r2SCAN+rVV10 run on orthorhombic Sb2Se3, interstitial Al atom finished: QTAIM charge of the Al atom with the defect in the +3 charge state = 2.24 e, QTAIM charge of the Al atom with the defect in the +1 charge state = 2.13 e